Ga₃PdPt₂Mg₃(101̄0) (P6̄2m) (film 18.1 angstroms in thickness) was studied in PBEsol (remark: doubtful), where its density of states within about 0.2 eV of the Fermi level equals 0.361 states/eV per atom.